DFT results

## Pd2AgCuIn (R3m), substitutional bismuth on the silver site (BiAg), 1 in 7
r2SCAN+rVV10+SOC results
density of states within about 0.4 eV of the Fermi level: 0.454 states/eV per atom